{"compound": "chalcopyrite As₂BeSn", "method": "a search for surface states (r²SCAN)", "remark": "may differ on a face or cut of like energy", "theoretical Eg(surface, semilocal) [eV]": 0.56}
{"compound": "alpha-molybdenum disilicide", "system": "(001)-oriented surface", "method": "RPBE", "remark": "on (001), next to Mo and Si, at a higher saddle than the lowest, with the bond at 1.21 Å", "transition-state energy ETS for dissociative adsorption of N₂ with the RPBE functional [eV]": 1.33}
{"compound": "orthorhombic copper germanate", "method": "r²SCAN+U+rVV10", "ΔHf [eV per atom]": -1.4}
{"compound": "Cu₃La", "space_group": "R-3m, No. 166", "method": "r2SCAN meta-GGA", "ΔHf [eV per atom]": -0.1}
{"compound": "Os₅Pt", "space_group": "C2/m, No. 12", "method": "r2SCAN meta-GGA", "compression modulus [GPa]": 393}
{"compound": "scheelite-type barium tungstate", "space_group": "I4₁/a, No. 88", "method": "B3LYP", "average volume per atom [Å³/atom]": 18}
{"compound": "orthorhombic Ge₅Y₃", "system": "(001)-oriented surface", "method": "RPBE", "remark": "on the second side of (001), next to Ge and Y", "RPBE energy barrier for dissociative chemisorption of N₂(g) [eV]": 1.48, "DFT-RPBE energy of side-by-side N₂ dissociation products [eV]": 0.01}
{"compound": "GaO₂₄Pb₇Zr₈", "space_group": "P1, No. 1", "method": "B3LYP", "calculated density [g/cm³]": 7.32, "energy above the convex hull of competing phases [meV atom⁻¹]": 108}
{"compound": "Ca2Ga3Ge", "space_group": "P3m1", "method": "r²SCAN+rVV10", "magnetization M [μB/atom]": 0.0}
{"compound": "LaIr2Si2", "space_group": "I4/mmm", "system": "(001) surface, another cut", "method": "r2SCAN meta-GGA", "WF [eV]": 2.3}
{"compound": "Ba₂S₆TiV", "space_group": "P-3m1, No. 164", "method": "r2SCAN meta-GGA", "remark": "the magnetic order is undecided", "maximum magnetic moment on an individual atom [Bohr magnetons]": 0.67, "net magnetization [T]": 0.00}
{"compound": "InSe₃Y", "space_group": "R3m, No. 160", "method": "HSE06 hybrid DFT", "ΔHf [eV per atom]": -1.4}
{"compound": "tritin tetroxide (Sn₃O₄)", "space_group": "P2₁/c, No. 14", "method": "G₀W₀@r²SCAN (with r²SCAN's spin-orbit coupling added)", "theoretical offset of the smallest direct gap above the band gap in G0W0 with SOC [eV]": 0.24}
{"compound": "TaTe3", "space_group": "Cmcm", "system": "scheme: MBD-FI, parts: layers", "method": "HSE06 without dispersion (on r²SCAN+D4's structures)", "HSE06 exfoliation energy without dispersion correction [meV/Å²]": 3.7}
{"compound": "chalcopyrite ZnGeAs2", "space_group": "I-42d", "measured": "formation enthalpy -73.2 kJ/mol", "method": "HSE06+D3", "ΔHf [eV per atom]": -0.2}
{"compound": "Ag₃RbSb₂", "space_group": "C2/m, No. 12", "system": "(001)-oriented surface", "method": "r2SCAN meta-GGA", "remark": "perhaps lowered by a distortion", "E_surf [J m⁻²]": 0.4}
{"compound": "CuLa₂Si₃", "space_group": "Fmmm, No. 69", "method": "r2SCAN meta-GGA", "average energy of a set of vacancies [eV]": 2.11}
{"compound": "scandium carbodiimide (Sc₂(CN₂)₃)", "space_group": "R-3c, No. 167", "method": "r2SCAN meta-GGA", "ΔHf [eV per atom]": -0.9}
{"compound": "Ba₃Bi₄Pt₄", "space_group": "Immm, No. 71", "system": "(015)-oriented surface", "method": "r2SCAN meta-GGA", "E_surf [J m⁻²]": 0.5}
{"compound": "dibarium trisilicate (Ba₂Si₃O₈)", "space_group": "P2₁, No. 4", "system": "(102)-oriented surface", "method": "r2SCAN meta-GGA", "E_surf [J m⁻²]": 0.8}
{"compound": "Y5Ge3", "space_group": "P63/mcm", "system": "(0001) surface", "method": "the study of a molecule's splitting in DFT (r²SCAN, on a path from the gas that only a learned potential relaxed)", "remark": "on (0001)", "Ea(H₂(g) dissociative adsorption, r2SCAN) [eV]": 0}
{"compound": "tetragonal barium molybdate", "method": "r2SCAN meta-GGA", "depth of the electron polaron state below the conduction band minimum [eV]": 1.96, "EST (electron) [eV]": 0.88}
{"compound": "Cu₃Gd₃Sb₄", "space_group": "I-43d, No. 220", "method": "r2SCAN meta-GGA", "remark": "the magnetic order is undecided", "magnetization M [μB/atom]": 0.7}
{"compound": "AsTe5", "space_group": "Cmmm", "method": "r²SCAN+rVV10", "elongation of the Wulff polyhedron": 1.02, "equilibrium crystal shape (ECS) flatness": 1.011, "Wulff-averaged surface energy [J m⁻²]": 0.29, "formation energy at a particle size of 5 nm [eV per atom]": 0.150, "sphericity of the equilibrium crystal shape": 0.94}